DFT results

Formula & Space group & Case & Theory & Remark & Magnetic moment per atom [μB per atom] \\
\hline
NiSeO$_3$ (nickel selenite) & Pnma & (100) surface plane, 11.7 Å thick & hybrid DFT (HSE06) & not the ground state & 0.40 \\
Co$_8$W & I4/mmm & - & hybrid DFT (HSE06) & - & 1.37 \\